Computed values

With GGA-PBE, we obtain for a (0001) slab of ilmenite-type magnesium metastannate (film 14.3 angstroms in thickness) a conduction band minimum below the vacuum level of 3.32 eV.